{"formula": "CHCHCCHCH* → CHCHCCH* + CH* on Ir(100)", "xc": "harmonic transition-state theory on r2SCAN+rVV10//rev-vdW-DF2", "remark": "the same calculation in rev-vdW-DF2 missed its lab check on barriers", "lg(k_fwd/s⁻¹) at 200 °C": -1.4, "lg(k_fwd/s⁻¹) at 300 °C": 1.2, "lg(k_fwd/s⁻¹) at 400 °C": 2.9, "lg(k_rev/s⁻¹) at 300 °C, site-normalised, unit coverages": -1.3}
{"formula": "dissociation of adsorbed CH2CCHCCH into CH2CCHCC* and H* on Al-terminated NiAl(100)", "xc": "harmonic transition-state theory on RPBE//rev-vdW-DF2", "lg(k_fwd/s⁻¹) at 200 °C": -0.6, "lg(k_fwd/s⁻¹) at 300 °C": 1.9, "lg(k_fwd/s⁻¹) at 400 °C": 3.7, "lg(k_rev/s⁻¹) at 300 °C, site-normalised, unit coverages": 5.7, "base-10 logarithm of the reactive sticking coefficient at 300 °C": 0.0}
{"formula": "splitting of surface-bound NH3 into surface-bound NH2 and H on the Al/Co-terminated (110) face of CoAl already carrying 3.3 adsorbed iodine atoms per square nanometer", "case": "0.91 nm² of surface per periodic cell", "xc": "harmonic transition-state theory on rev-vdW-DF2", "remark": "this method missed its lab check on clean surfaces' barriers", "lg(k_fwd/s⁻¹) at 200 °C": 4.7, "lg(k_fwd/s⁻¹) at 300 °C": 6.1, "lg(k_fwd/s⁻¹) at 400 °C": 7.1, "lg(k_rev/s⁻¹) at 300 °C, site-normalised, unit coverages": 0.6}
{"formula": "the reaction (CH3)3CNH2* → CH3C(CH2)(CH3)NH2* + H* on Rh(111) precovered with 6.0 Cl per nm²", "case": "1.01 nm² cell", "xc": "harmonic transition-state theory on rev-vdW-DF2", "remark": "this method missed its lab check on clean surfaces' barriers; the barrier may be too high, as the path starts above the reactants' lowest state; may be too fast, as any rise to the separated fragments isn't counted", "lg(k_fwd/s⁻¹) at 200 °C": 5.7, "lg(k_fwd/s⁻¹) at 300 °C": 6.9, "lg(k_fwd/s⁻¹) at 400 °C": 7.7}
{"formula": "reaction Cu(Cp)* → Cu(cyclo[CCHCHCHCH])* + H* on Al/Cu-terminated θ-CuAl2(101)", "xc": "harmonic transition-state theory on r2SCAN+rVV10//rev-vdW-DF2", "remark": "the same calculation in rev-vdW-DF2 missed its lab check on barriers", "lg(k_fwd/s⁻¹) at 200 °C": -1.2, "lg(k_fwd/s⁻¹) at 300 °C": 1.3, "lg(k_fwd/s⁻¹) at 400 °C": 3.1, "lg(k_rev/s⁻¹) at 300 °C, site-normalised, unit coverages": 5.1}
{"formula": "reaction Si2Cl6* → SiCl2SiCl3* + Cl* on Si-terminated CoSi2(111) precovered with 2.7 Me-amd per nm²", "case": "1.49 nm² cell, Me-amd: N,N'-dimethylacetamidinate", "xc": "harmonic transition-state theory on rev-vdW-DF2", "remark": "this method missed its lab check on clean surfaces' barriers; the layer has a lower arrangement that the search missed; the barrier may be too low, as DFT didn't follow the whole path; may be too fast, as any rise to the separated fragments isn't counted", "lg(k_fwd/s⁻¹) at 200 °C": 10.8, "lg(k_fwd/s⁻¹) at 300 °C": 11.2, "lg(k_fwd/s⁻¹) at 400 °C": 11.5, "log10 of the reactive sticking coefficient at 300 °C, neglecting site blocking by the layer": -0.9}
{"formula": "formation of AlF2* and N(CH3)2* from Al(N(CH3)2)F2* on the Ni2Al3(10-11) surface terminated by aluminum", "xc": "harmonic transition-state theory on rev-vdW-DF2", "remark": "this method missed its lab check on barriers; the barrier may be far too high, as the path may not begin at the reactant's lowest pose", "lg(k_fwd/s⁻¹) at 200 °C": 2.1, "lg(k_fwd/s⁻¹) at 300 °C": 4.0, "lg(k_fwd/s⁻¹) at 400 °C": 5.4, "lg(k_rev/s⁻¹) at 300 °C, site-normalised, unit coverages": 6.8, "base-10 logarithm of the reactive sticking coefficient at 300 °C": 0.0}
{"formula": "amidinate ligand loss Al(Me-amd)(CH3)2* → Al(CH3)2* + Me-amd* on mixed Al/Ru-terminated RuAl(110)", "case": "Me-amd: N,N'-dimethylacetamidinate", "xc": "harmonic transition-state theory on rev-vdW-DF2", "remark": "this method missed its lab check on barriers; further bonds break past the saddle", "lg(k_fwd/s⁻¹) at 200 °C": 11.9, "lg(k_fwd/s⁻¹) at 300 °C": 12.1, "lg(k_fwd/s⁻¹) at 400 °C": 12.2, "lg(k_rev/s⁻¹) at 300 °C, site-normalised, unit coverages": 8.8, "base-10 logarithm of the reactive sticking coefficient at 300 °C": 0.0}
{"formula": "cyclo[CH2CH2CH2CH2CH2CH]* + * → cyclo[CH2CH2CH2CH2CHCH]* + H* on Ti5Si3(0001) (Si/Ti-terminated)", "xc": "harmonic transition-state theory on optB88-vdW//rev-vdW-DF2", "remark": "the same calculation in rev-vdW-DF2 missed its lab check on barriers; the program warned about an electronic state", "lg(k_fwd/s⁻¹) at 200 °C": 4.5, "lg(k_fwd/s⁻¹) at 300 °C": 6.0, "lg(k_fwd/s⁻¹) at 400 °C": 7.1, "lg(k_rev/s⁻¹) at 300 °C, site-normalised, unit coverages": -0.8}
{"formula": "reaction AlH3(N(CH3)3)* → AlH3* + N(CH3)3* on Al/Ir-terminated IrAl(110) precovered with 6.8 Cl per nm²", "case": "1.02 nm² of surface per periodic cell", "xc": "harmonic transition-state theory on r2SCAN+rVV10//rev-vdW-DF2", "remark": "the same calculation in rev-vdW-DF2 missed its lab check on clean surfaces' barriers; it may split as it lands; may be too fast, as any rise to the separated fragments isn't counted", "lg(k_fwd/s⁻¹) at 200 °C": 3.5, "lg(k_fwd/s⁻¹) at 300 °C": 5.4, "lg(k_fwd/s⁻¹) at 400 °C": 6.8}
{"formula": "MoO2Br2* → MoO2Br* + Br* on Mo(321) precovered with 7.2 CH3/nm²", "case": "1.11 nm² of surface per periodic cell", "xc": "harmonic transition-state theory on optB88-vdW//rev-vdW-DF2", "remark": "the same calculation in rev-vdW-DF2 missed its lab check on clean surfaces' barriers; the layer rearranges into a higher form than its reference, and a lower one may exist; the search may have missed a lower arrangement of the layer; may be too fast, as any rise to the separated fragments isn't counted; further bonds break past the saddle", "lg(k_fwd/s⁻¹) at 200 °C": 6.0, "lg(k_fwd/s⁻¹) at 300 °C": 7.2, "lg(k_fwd/s⁻¹) at 400 °C": 8.1, "log10 of the reactive sticking coefficient at 300 °C, neglecting site blocking by the layer": 0.0}
{"formula": "SiHI2–H bond-breaking step SiH2I2* → SiHI2* + H* on Ni-terminated δ-Ni2Si(100) (b < a < c) with 5.7 Cl nm⁻² preadsorbed", "case": "1.05 nm² of surface per periodic cell", "xc": "harmonic transition-state theory on RPBE//rev-vdW-DF2", "remark": "an adsorbed state may be short-lived; it may split as it lands", "lg(k_fwd/s⁻¹) at 200 °C": 10.6, "lg(k_fwd/s⁻¹) at 300 °C": 11.0, "lg(k_fwd/s⁻¹) at 400 °C": 11.2}
{"formula": "SiH3Cl* → SiH2Cl* + H* elementary reaction on Si-terminated PtSi ((011) facet, axes b < a < c) with an Cl precoverage of 6.3 per nm²", "case": "1.58 nm² of surface per periodic cell", "xc": "harmonic transition-state theory on r2SCAN+rVV10//rev-vdW-DF2", "remark": "the same calculation in rev-vdW-DF2 missed its lab check on clean surfaces' barriers", "lg(k_fwd/s⁻¹) at 200 °C": 4.1, "lg(k_fwd/s⁻¹) at 300 °C": 5.3, "lg(k_fwd/s⁻¹) at 400 °C": 6.2, "log10 of the reactive sticking coefficient at 300 °C, neglecting site blocking by the layer": -8.1}
{"formula": "dissociation of adsorbed SiH3Cl into adsorbed SiH2Cl and H on O-covered, Si-terminated tetragonal WSi2(112) (12.9 O nm⁻²)", "case": "1.24 nm² of surface per periodic cell", "xc": "harmonic transition-state theory on rev-vdW-DF2", "remark": "this method missed its lab check on clean surfaces' barriers; the surface itself rearranges; it may split as it lands; may include a further rebuilding of the surface", "lg(k_fwd/s⁻¹) at 200 °C": -0.5, "lg(k_fwd/s⁻¹) at 300 °C": 1.7, "lg(k_fwd/s⁻¹) at 400 °C": 3.3}
{"formula": "reaction Al(CH3)(Cp)* → Al(Cp)* + CH3* on Al/Cu-terminated η2-CuAl(001) (axes b < c < a)", "xc": "harmonic transition-state theory on rev-vdW-DF2", "remark": "this method missed its lab check on barriers", "lg(k_fwd/s⁻¹) at 200 °C": 9.3, "lg(k_fwd/s⁻¹) at 300 °C": 10.1, "lg(k_fwd/s⁻¹) at 400 °C": 10.7, "lg(k_rev/s⁻¹) at 300 °C, site-normalised, unit coverages": 8.7}
{"formula": "reaction NH* + O* → OH* + N* on Al-terminated D023-ZrAl3(110)", "xc": "harmonic transition-state theory on optB88-vdW//rev-vdW-DF2", "remark": "the same calculation in rev-vdW-DF2 missed its lab check on barriers", "log10 of the forward rate constant in site⁻¹ s⁻¹ at 200 °C and unit coverages": -1.4, "log10 of the forward rate constant in site⁻¹ s⁻¹ at 300 °C and unit coverages": 1.1, "log10 of the forward rate constant in site⁻¹ s⁻¹ at 400 °C and unit coverages": 2.9, "lg(k_rev/s⁻¹) at 300 °C, site-normalised, unit coverages": 7.1}
{"formula": "reaction AlH2(iPr-amd)* → AlH2* + iPr-amd* on Co(0001)", "case": "iPr-amd: N,N'-diisopropylacetamidinate", "xc": "harmonic transition-state theory on rev-vdW-DF2", "remark": "this method missed its lab check on barriers; only an estimate, as no saddle converged; a reactant or product has no intact minimum; further bonds break past the saddle", "lg(k_fwd/s⁻¹) at 200 °C": -1.0, "lg(k_fwd/s⁻¹) at 300 °C": 1.2, "lg(k_fwd/s⁻¹) at 400 °C": 2.8, "base-10 logarithm of the reactive sticking coefficient at 300 °C": -0.2}
{"formula": "the reaction HfCp(NH)Cl2* → HfCpNCl2* + H* on Hf/N-terminated HfN(100)", "xc": "harmonic transition-state theory on optB88-vdW//rev-vdW-DF2", "remark": "the same calculation in rev-vdW-DF2 missed its lab check on barriers; the barrier may be too low, as DFT didn't follow the whole path", "lg(k_fwd/s⁻¹) at 200 °C": -1.0, "lg(k_fwd/s⁻¹) at 300 °C": 1.5, "lg(k_fwd/s⁻¹) at 400 °C": 3.3, "lg(k_rev/s⁻¹) at 300 °C, site-normalised, unit coverages": 3.4}
{"formula": "reaction Ru(CH3C(O)CHC(CH2)O)(acac)(CO)2* → Ru(acac)(CO)2* + CH3C(O)CHC(CH2)O* on Ru(0001)", "case": "acac: acetylacetonate", "xc": "harmonic transition-state theory on optB88-vdW//rev-vdW-DF2", "remark": "the same calculation in rev-vdW-DF2 missed its lab check on barriers; the barrier may be far too high, as the top wasn't joined to the reactant; no saddle, as the path falls straight to the products", "lg(k_fwd/s⁻¹) at 200 °C": 7.3, "lg(k_fwd/s⁻¹) at 300 °C": 8.3, "lg(k_fwd/s⁻¹) at 400 °C": 8.9}
{"formula": "formation of CH3CH(CH3)O* and SiI* from SiIOCH(CH3)2* on (021)-oriented C49-TiSi2 with silicon termination (axis convention a < c < b)", "xc": "harmonic transition-state theory on r2SCAN+rVV10//rev-vdW-DF2", "remark": "the same calculation in rev-vdW-DF2 missed its lab check on barriers", "lg(k_fwd/s⁻¹) at 200 °C": 7.7, "lg(k_fwd/s⁻¹) at 300 °C": 8.6, "lg(k_fwd/s⁻¹) at 400 °C": 9.1, "lg(k_rev/s⁻¹) at 300 °C, site-normalised, unit coverages": 2.3}
{"formula": "the reaction CH3N* → CH3* + N* on Ni/Si-terminated NiSi(010) (axes b < a < c)", "xc": "harmonic transition-state theory on RPBE//rev-vdW-DF2", "lg(k_fwd/s⁻¹) at 200 °C": -5.3, "lg(k_fwd/s⁻¹) at 300 °C": -2.1, "lg(k_fwd/s⁻¹) at 400 °C": 0.2, "lg(k_rev/s⁻¹) at 300 °C, site-normalised, unit coverages": -5.7}
{"formula": "reaction Zr(MeCp)2(CH3)* → Zr(MeCp)(CH3)* + (MeCp)* on Si-terminated ZrSi2(021) (axes c < a < b)", "xc": "harmonic transition-state theory on optB88-vdW//rev-vdW-DF2", "remark": "the same calculation in rev-vdW-DF2 missed its lab check on barriers; DFT didn't follow the whole path; further bonds break past the saddle", "lg(k_fwd/s⁻¹) at 200 °C": 4.6, "lg(k_fwd/s⁻¹) at 300 °C": 6.2, "lg(k_fwd/s⁻¹) at 400 °C": 7.3, "lg(k_rev/s⁻¹) at 300 °C, site-normalised, unit coverages": 2.4}
{"formula": "reaction Mo(CH3C(CH2)(CH3)N)((CH3)3CN)(N(CH3)2)2* → Mo((CH3)3CN)(N(CH3)2)2* + CH3C(CH2)(CH3)N* on Si-terminated Mo5Si3(110)", "xc": "harmonic transition-state theory on r2SCAN+rVV10//rev-vdW-DF2", "remark": "the same calculation in rev-vdW-DF2 missed its lab check on barriers", "lg(k_fwd/s⁻¹) at 200 °C": 3.4, "lg(k_fwd/s⁻¹) at 300 °C": 5.5, "lg(k_fwd/s⁻¹) at 400 °C": 7.0, "lg(k_rev/s⁻¹) at 300 °C, site-normalised, unit coverages": -6.2}
{"formula": "SiH3Cl* dissociating into SiH2Cl* and H* on Ru/Si-terminated RuSi (CsCl type) (110) precovered with 3.1 PF3 per square nanometre", "case": "0.97 nm² of surface per periodic cell", "xc": "harmonic transition-state theory on RPBE//rev-vdW-DF2", "remark": "it may split as it lands", "lg(k_fwd/s⁻¹) at 200 °C": 10.8, "lg(k_fwd/s⁻¹) at 300 °C": 11.2, "lg(k_fwd/s⁻¹) at 400 °C": 11.5}
{"formula": "the reaction RhCl3* → RhCl2* + Cl* on Si-terminated MnP-type RhSi(011) (axes b < a < c) precovered with 15.2 H per nm²", "case": "1.58 nm² cell", "xc": "harmonic transition-state theory on RPBE//rev-vdW-DF2", "remark": "an adsorbed state may be short-lived; the saddle has no imaginary mode on a rigid slab; may be too fast, as any rise to the separated fragments isn't counted", "lg(k_fwd/s⁻¹) at 200 °C": 1.9, "lg(k_fwd/s⁻¹) at 300 °C": 3.7, "lg(k_fwd/s⁻¹) at 400 °C": 5.0}
{"formula": "cleavage of SiH2Cl2* into SiH2Cl* + Cl* on a TaSi2(10-12) slab terminated by Si and pre-covered by 7.9 CH3O per nm²", "case": "1.53 nm² of surface per periodic cell", "xc": "harmonic transition-state theory on rev-vdW-DF2", "remark": "this method missed its lab check on clean surfaces' barriers; the surface itself rearranges; the layer rearranges into a lower form than its reference; an adsorbed state may be short-lived; it may split as it lands; the layer has a lower arrangement that the search missed; the saddle has no imaginary mode on a rigid slab; counts from the reactant's rearranged layer; the top may be too high, as its layer is in a higher form than the reactant's; the search may have missed a lower arrangement of the layer; may include a further rebuilding of the surface; a lower path, on which other bonds change too, may exist; the barrier may be too low, as DFT didn't follow the whole path", "lg(k_fwd/s⁻¹) at 200 °C": 0.6, "lg(k_fwd/s⁻¹) at 300 °C": 2.3, "lg(k_fwd/s⁻¹) at 400 °C": 3.5}
{"formula": "SiH3N(CH3)2* → SiH2N(CH3)2* + H* on F-precovered, Si-terminated NbSi2(10-12) (16.3 F/nm²)", "case": "1.53 nm² of surface per periodic cell", "xc": "harmonic transition-state theory on RPBE//rev-vdW-DF2", "remark": "the surface itself rearranges; it may split as it lands; the layer has a lower arrangement that the search missed; the layer rearranges into a higher form than its reference, and a lower one may exist; may include a further rebuilding of the surface; may be too fast, as any rise to the separated fragments isn't counted", "lg(k_fwd/s⁻¹) at 200 °C": -1.8, "lg(k_fwd/s⁻¹) at 300 °C": 0.6, "lg(k_fwd/s⁻¹) at 400 °C": 2.3}
{"formula": "reaction AlH(Me-amd)* → Al(Me-amd)* + H* on Cu(111)", "case": "Me-amd: N,N'-dimethylacetamidinate", "xc": "harmonic transition-state theory on RPBE//rev-vdW-DF2", "lg(k_fwd/s⁻¹) at 200 °C": 13.0, "lg(k_fwd/s⁻¹) at 300 °C": 13.1, "lg(k_fwd/s⁻¹) at 400 °C": 13.1, "lg(k_rev/s⁻¹) at 300 °C, site-normalised, unit coverages": 11.1}
{"formula": "CCHCHC(O)CCHCHC(ads) → CCHCHCCCHCHC(ads) + O(ads) on the Pt(111) surface", "xc": "harmonic transition-state theory on optB88-vdW//rev-vdW-DF2", "remark": "the same calculation in rev-vdW-DF2 missed its lab check on barriers", "lg(k_fwd/s⁻¹) at 200 °C": 0.3, "lg(k_fwd/s⁻¹) at 300 °C": 2.6, "lg(k_fwd/s⁻¹) at 400 °C": 4.2, "lg(k_rev/s⁻¹) at 300 °C, site-normalised, unit coverages": 4.0}
{"formula": "reaction Sc(N(CH3)2)3* → Sc(CH3NCH2)(N(CH3)2)2* + H* on Al/Sc-terminated Al3Sc(111) precovered with 5.4 C2H5 per nm²", "case": "2.03 nm² of surface per periodic cell", "xc": "harmonic transition-state theory on r2SCAN+rVV10//rev-vdW-DF2", "remark": "the same calculation in rev-vdW-DF2 missed its lab check on clean surfaces' barriers; the barrier may be too high, as the path starts above the reactants' lowest state; may be too fast, as any rise to the separated fragments isn't counted", "lg(k_fwd/s⁻¹) at 200 °C": 0.1, "lg(k_fwd/s⁻¹) at 300 °C": 2.3, "lg(k_fwd/s⁻¹) at 400 °C": 3.8, "log10 of the reactive sticking coefficient at 300 °C, neglecting site blocking by the layer": -6.7}
{"formula": "the reaction MoO2Br2* → MoOBr2* + O* on Si-terminated tetragonal MoSi2(112) precovered with 16.9 Si per nm²", "case": "1.24 nm² cell", "xc": "harmonic transition-state theory on RPBE//rev-vdW-DF2", "remark": "the surface itself rearranges; the layer rearranges into a lower form than its reference; the layer has a lower arrangement that the search missed; the barrier may be too high, as the path starts above the reactants' lowest state; counts from the reactant's rearranged layer; the top may be too high, as its layer is in a higher form than the reactant's; may be too fast, as any rise to the separated fragments isn't counted", "lg(k_fwd/s⁻¹) at 200 °C": 5.4, "lg(k_fwd/s⁻¹) at 300 °C": 6.6, "lg(k_fwd/s⁻¹) at 400 °C": 7.5}
{"formula": "step in which adsorbed Al(CH3)3 and adsorbed Ti(CH3)Cl3 react to give adsorbed Al(CH3)3Cl and adsorbed Ti(CH3)Cl2 on Al-terminated Al3Ti(110)", "xc": "harmonic transition-state theory on RPBE//rev-vdW-DF2", "remark": "the program warned about an electronic state; only an estimate, as no saddle converged; further bonds break past the saddle", "log10 of the forward rate constant in site⁻¹ s⁻¹ at 200 °C and unit coverages": -0.8, "log10 of the forward rate constant in site⁻¹ s⁻¹ at 300 °C and unit coverages": 1.8, "log10 of the forward rate constant in site⁻¹ s⁻¹ at 400 °C and unit coverages": 3.6, "lg(k_rev/s⁻¹) at 300 °C, site-normalised, unit coverages": 2.6}